Simulation summary

## gaseous AlBr3(NCMe), name: (acetonitrile)tribromoaluminium
binary-encounter-Bethe (BEB) theory on Hartree-Fock orbitals with an ωB97M-V threshold results
remark: not checked against measurements
k<sub>ion</sub> (Maxwellian electrons, k<sub>BT</sub> = 2 eV): 6.8e-16 m³/s
k<sub>ion</sub> (Maxwellian electrons, k<sub>BT</sub> = 3 eV): 5.5e-15 m³/s
k<sub>ion</sub> (Maxwellian electrons, k<sub>BT</sub> = 5 eV): 3.4e-14 m³/s
k<sub>ion</sub> (Maxwellian electrons, k<sub>BT</sub> = 10 eV): 1.6e-13 m³/s

## a-Ta<sub>2</sub>O<sub>5</sub> with a surface OH coverage of 4.7 per nm², reaction [C6H6N]* + MoCl5 → Cl* + [C6H6N]MoCl4 at a full inhibitor layer of aniline (bound by aniline + OH* → C6H6N* + H2O; 3.9 per nm²), less one molecule per cell,, 1.27 nm² periodic slab, gas held at 10 Pa
transition-state theory on rev-vdW-DF2//r²SCAN+rVV10 results
remark: not checked against measurements; an unconfirmed saddle; one patch of a glass that a learned potential made; the adsorbed precursor is ionized, so this holds only at about one per cell; the slab has a lower form; with estimated vibrations
Arrhenius activation energy referenced to the adsorbed state at 400 °C: 0.67 eV
log10 of the rate constant from the adsorbed state in s⁻¹ at 400 °C: 7.0

## SiO<sub>2</sub> on pseudomorphic Si<sub>0.5</sub>Ge<sub>0.5</sub>(001) with the in-plane lattice constant of Si, Si dangling bond (backed by two Si and one Ge, a centre of the Pb family) with B in place of the Si near the interface, at a depth of 0.9 Å in the Si<sub>0.5</sub>Ge<sub>0.5</sub> from interface 1
hybrid DFT (HSE06) results
remark: one site in one model; this method missed its lab check
energy of the 0/-1 transition level relative to the valence-band edge of Si<sub>0.5</sub>Ge<sub>0.5</sub>: 0.64 eV

## diamond cubic elemental silicon [Fd-3m], F-Zn pair (F<sub>i</sub>–Zn<sub>Si</sub>), charge 0, spin 1/2, about Cs symmetry, nucleus: Si with 4 Si at 2.35 to 2.36 Å, 5.77 Å from the atom with the most spin
hybrid DFT (HSE06) results
remark: the isotropic part lacks core polarization
isotropic part of the ²⁹Si hyperfine tensor: -10.4 MHz
A<sub>dip</sub>(²⁹Si) (A∥ = A<sub>iso</sub> + 2A_dip): -2.13 MHz

## gas-phase ion-pair formation e⁻ + Si(iPr)3 → Si(iPr)2⁻ + iPr⁺ + e⁻
ωB97M-V//ωB97X-D3(BJ) results
remark: not checked against measurements
thermochemical onset at 0 K: 8.89 eV

## ZnInGaO4 [R3m], K on Zn's site, with the pure elements as reservoirs
rev-vdW-DF2 with HSE06 band edges results
remark: not checked against measurements
ΔH<sub>f</sub> (E<sub>F</sub> = E<sub>VBM</sub> + E<sub>g</sub>/2): 2.86 eV
defect charge state q (E<sub>F</sub> at midgap): -1 e

## an isolated pair of neutral Y and Ru atoms, lowest electronic state found, relative to the separate atoms
scalar-relativistic Hartree-Fock results
remark: not checked against measurements
V(r = 1.3 Å): 42.48 eV
V(r = 1.4 Å): 25.68 eV
V(r = 1.5 Å): 15.35 eV
V(r = 1.6 Å): 9.040 eV
V(r = 1.8 Å): 3.394 eV
V(r = 2 Å): 1.378 eV

## clean Cu(111), reaction HfCl4 → HfCl3* + Cl* at a full inhibitor layer of butanethiol (bound by BuSH → C4H9S* + ½ H2; 6.1 per nm²), surface cell area 1.48 nm²
rev-vdW-DF2//r²SCAN+rVV10 results
remark: not checked against measurements; a higher saddle may lie on the way; an inhibitor lifts off the surface, over an unknown barrier; includes a rearrangement of the surface; the inhibitors move aside, over an unknown barrier
transition-state energy referenced to the reactants at infinite separation: 1.99 eV
E<sub>TS</sub> − E<sub>IS</sub>, with the adsorbed state as initial state (IS): 2.27 eV
change in transition-state energy on inhibition, inhibited minus uninhibited, most favourable site on each surface: 2.63 eV

## amorphous In-Ga-Zn oxide (In:Ga:Zn = 1:1:4), O atom (bonded to 1 In and 3 Zn at 1.89 to 2.38 Å), defect-free, quenched sample 1
LAK on r²SCAN geometries results
remark: such values missed their lab check; a learned potential made the glass
electric quadrupole coupling constant C_Q of the O-17 nucleus: 2.44 MHz

## clean Ru(0001), bis(ethylcyclopentadienyl)ruthenium adsorbed on a full inhibitor layer of thiophene (bound by thiophene → C4H4S*; 2.5 per nm²), surface cell area 1.57 nm²
r²SCAN+rVV10 results
minimum H(molecule)–Ru(surface) distance: 2.56 angstrom
precursor Ru height relative to the top of the undisturbed layer (highest heavy atom): 2.9 angstrom
Bader charge of the adsorbate: -0.01 e

## β-gallia, Zn in an interstitial position (Zn<sub>i</sub>), in the lowest-energy configuration along its migration path
DFT (r2SCAN) results
remark: a rival form or path lies close; not checked against measurements
relaxation volume ΔV<sub>rel</sub> of the +2 charge state, Fermi energy at the valence band edge: 15.1 Å3
charge-state +2 relaxation volume, Fermi level pinned to the conduction band edge: 29.5 Å3

## host-network oxygen near the interface of a-InGaZnO<sub>4</sub> covered by a-SiO<sub>2</sub> (model 2), 3.4 Å into the amorphous InGaZnO4 from interface 2, total charge +1, reaction: O-H → H on another O, sought towards the channel's middle
r²SCAN + transition-state theory with a kT/h prefactor results
remark: one path at one site in one model; not checked against measurements
log10 of the ZPE-corrected forward rate constant in s⁻¹ at 125 °C: 6.7
log10 of the ZPE-corrected forward rate constant in s⁻¹ at 400 °C: 9.4

## θ-tantalum mononitride, Sc atom occupying a Ta lattice site (Sc<sub>Ta</sub>)
DFT-PBEsol results
remark: not checked against measurements
minimum principal component of the elastic dipole tensor (positive = expansive): -1.3 eV
intermediate principal elastic dipole component (sign convention: positive = expansive): 3.2 eV
elastic dipole tensor, max. principal value (> 0 for expansion): 3.2 eV

## dissociation of adsorbed AlClI<sub>2</sub> into AlI<sub>2</sub>* and Cl* on Al-terminated θ-CuAl<sub>2</sub>(001)
harmonic transition-state theory on rev-vdW-DF2 results
remark: this method missed its lab check on barriers
log₁₀ of the forward rate constant k<sub>f</sub> (s⁻¹) at 200 °C: 9.1
log₁₀ of the forward rate constant k<sub>f</sub> (s⁻¹) at 300 °C: 9.7
log₁₀ of the forward rate constant k<sub>f</sub> (s⁻¹) at 400 °C: 10.1
base-10 logarithm of the per-site reverse rate constant in s⁻¹ at 300 °C and unit coverages: 9.4
log10 of the probability of reaction per surface impingement from the gas at 300 °C: 0.0

## ZB AlN containing germanium dopants on 18.8% of cation sites and compensating cation vacancies at a site fraction of 6.25%, unstressed, disorder represented by a single Al<sub>36</sub>Ge<sub>9</sub>N<sub>48</sub> quasirandom cell
r²SCAN+rVV10 results
remark: not checked against measurements
lattice constant a: 4.380 angstrom

## one W atom filling a single Ir vacancy 3.5 Å beneath the Si-terminated (011) facet of IrSi, lattice parameters b < a < c
rev-vdW-DF2 results
remark: this method missed its lab check on pure metals
substitution energy of W for Ir relative to bulk W and bulk Ir: 1.64 eV

## 3-atom Pt cluster on bare β-Si<sub>3</sub>N<sub>4</sub>(0001), unreacted with the surface
DFT-PBEsol results
remark: the same calculation in r2SCAN+rVV10 missed its lab check; a much lower form may have been missed; the surface is metastable, as it has a lower form
energy of the heaped or upright form less the flat-lying form: 3.54 eV

## Si0.5Ge0.5(100), with OH on each dimer's Si and H on its Ge, on alternate sides of the row, reaction O-H* + SiMe3(NMe2) → O-SiMe3* + HNMe2 (first ligand exchange), 1.22 nm² cell
r²SCAN+rVV10 results
remark: one random arrangement of the alloy
Si–O distance for the bond formed in the reaction, in the product: 1.65 angstrom

## the gas-phase dissociative ionization e⁻ + ReO2(NH2) → ReO2⁺ + NH2 + 2 e⁻
CCSD(T)//ωB97X-D3(BJ) results
remark: not checked against measurements; some of this molecule's thresholds have a large triples correction; a ground state's spin is unsure
thermochemical onset at 0 K: 13.86 eV

## the reaction Al(C2H5)3Cl* → Al(C2H5)3* + Cl* on Al/Co-terminated CoAl(110)
rev-vdW-DF2 results
remark: this method missed its lab check
barrier height from the adsorbed reactant to the transition state: 0.08 eV

## wurtzite Al<sub>0.75</sub>Sc<sub>0.25</sub>N:Zr with 6.25% cation-site substitution and 2.08% of cation sites vacant for charge compensation, film orientation (0001), 0% biaxial strain, Al<sub>32</sub>Sc<sub>12</sub>Zr<sub>3</sub>N<sub>48</sub> simulation cell, one quasi-random structure
DFT (r2SCAN) results
remark: not checked against measurements
basal-plane static dielectric constant at fixed strain: 9.68
clamped static relative permittivity along the c axis: 15.19

## Mn substituting for Ni at the Σ3 (112)[1-10] symmetric tilt grain boundary in CsCl-type NiAl, most stable site, one solute atom per 0.80 nm²
DFT (r2SCAN) results
distance between the manganese solute and its closest aluminum neighbor: 2.49 angstrom
distance between the manganese solute and its closest nickel neighbor: 2.79 angstrom
Q<sub>Bader</sub>(Mn solute): -0.68 e
μ<sub>Hirshfeld</sub>(Mn solute): 3.16 μB
atomic volume of the Mn solute (Voronoi): 12.9 Å3

## SiO<sub>2</sub> (amorphous, dried, strained and exposed Si, free OH: 1.4/nm²), C atom (bonded to H, 2 C and Hf; one of 5 alike) of intact adsorbed HfCp(NMe2)3, θ = 0.69 nm⁻²
r²SCAN ΔSCF on r²SCAN+rVV10 geometries results
remark: not checked against measurements; one small patch, and a learned potential made the glass; the surface is metastable, as it has a lower form; partly dissociated, with a bond stretched by over 18%
C 1s chemical shift ΔE<sub>b</sub> against C with H, 2 C and Hf neighbours in HfCp(NMe2)3 vapour: 1.04 eV
initial-state part of the C 1s shift (relative to C bonded to H, 2 C and Hf in gaseous HfCp(NMe2)3): 1.62 eV
final-state (screening) part of the C 1s shift (relative to C bonded to H, 2 C and Hf in gaseous HfCp(NMe2)3): -0.58 eV

## 4H-SiC slab with SiO<sub>2</sub>-covered polar surfaces, C atom (bonded to 1 C at 1.38 Å and 2 Si at 1.84 to 1.87 Å; bonded to the added C; 3.3 Å into the 4H-SiC from the interface at the C face (000-1) of 4H-SiC) at interstitial C (charge 0; 2.4 Å into the 4H-SiC from the interface at the C face (000-1) of 4H-SiC) in a stack
PBEsol ΔSCF on HSE06 geometries results
remark: atoms' shifts narrowly missed their lab check; one small model of the interface
C 1s XPS peak shift toward higher binding energy relative to the mean line inside defect-free 4H-SiC: 0.38 eV
initial-state contribution to the C 1s core-level shift relative to the mean line position inside defect-free 4H-SiC: 0.54 eV
final-state (FS) part of the carbon 1s photoemission line shift from the interior average of the 4H-SiC in the absence of the defect: -0.16 eV

## clean Mo(110), O atom (bonded to H and S) of intact adsorbed MeSO3H, θ = 0.89 nm⁻²
RPBE ΔSCF on r²SCAN+rVV10 geometries results
remark: not checked against measurements; at best metastable, as a reacted form is lower
core-level O 1s binding-energy shift (relative to O bonded to H and S in gaseous MeSO3H, after adding the adsorbate-free surface's work function): -1.96 eV

## Ag in place of one Al atom 4.4 Å below the Al/Ir-terminated IrAl(110) surface
r²SCAN+rVV10 on rescaled rev-vdW-DF2 geometries results
remark: the same calculation in rev-vdW-DF2 missed its lab check on pure metals
substitution energy of Ag for Al relative to bulk Ag and bulk Al: 3.70 eV

## thermal ALD of RuSi on Ru/Si-terminated CsCl-type RuSi(110) from Ru(EtCp)2, then SiH4, doses: 10 Pa for 2 s then 100 Pa for 10 s, with 5 s purges
a mean-field microkinetic model on RPBE//rev-vdW-DF2 (worse than guessing on published processes) results
remark: this model missed its lab check; growth from the precursor alone may be false; the model has no sink for the precursor's carbon, so any that stays limits growth; no growth of RuSi; that may be false, as this functional puts deposition too far uphill
net Ru deposition per ALD cycle at 100 °C: 0.00 atoms/nm²
net Si deposition per ALD cycle at 100 °C: 0.00 atoms/nm²
net Ru deposition per ALD cycle at 200 °C: 0.00 atoms/nm²
net Si deposition per ALD cycle at 200 °C: 0.00 atoms/nm²
net Ru deposition per ALD cycle at 300 °C: 0.00 atoms/nm²
net Si deposition per ALD cycle at 300 °C: 0.00 atoms/nm²

## hydroxylated m-HfO<sub>2</sub>(-111) with terminal and bridging OH coverages of 2.3 and 2.3 nm⁻², N atom (in C6H18HfN3; bonded to 2 C and Hf) of the adsorbed product of the step O-H* + HfCp(NMe2)3 → O-Hf(NMe2)3* + CpH, θ = 0.76 nm⁻²
r²SCAN+rVV10 results
remark: the product may have lower forms
N–C bond length: 1.45 angstrom
N–Hf bond length: 2.06 angstrom
height h above the top non-H atom of the adsorbate-free slab: 2.9 angstrom

## Tl-doped InGaZnO<sub>4</sub> (R3m, 25% of In sites substituted, 3.1×10²¹ cm⁻³), crystal with separate Ga and Zn layers, neutral dopants in a periodic supercell, undoped r2SCAN lattice parameters, without SOC
DFT (r2SCAN) results
remark: the same calculation in HSE06 missed its lab check
calculated energy gap change due to doping, between the band edges of host character: -0.256 eV

## gaseous ZnEt(SiMe3), name: ethyl(trimethylsilyl)zinc
ωB97M-V//ωB97X-D3(BJ) results
remark: the ion is at best metastable
zinc 4s content of the orbital containing the added electron in the relaxed negative ion: 25 %
silicon 3p content of the orbital containing the added electron in the relaxed negative ion: 11 %
carbon 2p content of the orbital containing the added electron in the relaxed negative ion: 7 %
silicon 3s content of the orbital containing the added electron in the relaxed negative ion: 5 %
carbon 2s content of the orbital containing the added electron in the relaxed negative ion: 4 %
portion of the geometry-optimised anion's extra-electron orbital falling outside the shells occupied in the free atoms: 46 %

## the reaction CH2* → CH* + H* on N/Ti-terminated TiN(100)
harmonic transition-state theory on optB88-vdW//rev-vdW-DF2 results
remark: the same calculation in rev-vdW-DF2 missed its lab check on barriers
log₁₀ of the forward rate constant k<sub>f</sub> (s⁻¹) at 200 °C: 3.0
log₁₀ of the forward rate constant k<sub>f</sub> (s⁻¹) at 300 °C: 4.7
log₁₀ of the forward rate constant k<sub>f</sub> (s⁻¹) at 400 °C: 6.0
base-10 logarithm of the per-site reverse rate constant in s⁻¹ at 300 °C and unit coverages: 9.8

## aqueous oxidation of the Si-Si bond of SiF-Si under the dimer of a nine-atom cage cut from Si(100) and capped with H (a cluster model of silicon) by peracetic acid, reactants plus 3 explicit H2O, etchant conc. 1 M, multistep oxidative route
ωB97M-V/SMD//B3LYP-D4 results
remark: this method missed its lab check
electronic energy ΔE of the prereaction complex referenced to the free reactants: -31.8 kJ mol⁻¹
ΔE<sub>elec</sub> of TS1 (Si–O formation, H transfer) vs. separated reactants: 5.4 kJ mol⁻¹
E<sub>elec</sub> rel. to isolated reactants (INT, adduct): 1.2 kJ mol⁻¹
electronic energy of the second transition state relative to the separated reactants (Si-O forms, Si-Si breaks, O-O breaks and H transfer): 18.9 kJ/mol
ΔE<sub>elec</sub> of the product complex vs. separated reactants: -554.9 kJ mol⁻¹